DFT results

r2SCAN+rVV10 gives the reaction N-H* + Zr(NMe2)4 → N-Zr(NMe2)3* + HNMe2 (first ligand exchange) on Si(100)-(2×1), with one NH2 and one H on each dimer, and every NH2 on the same side of the row (1.18 nm² cell) a change in the cell's outward dipole (at the transition state, from the surface before the step) of 0.19 e Å, a Hirshfeld charge of the reacting H atom (at the transition state) of 0.05 e, a Hirshfeld charge of the reacting Zr atom (at the transition state) of 0.94 e and a change in the cell's outward dipole (after the step, with any gaseous product gone, from the surface before the step) of 0.31 e Å.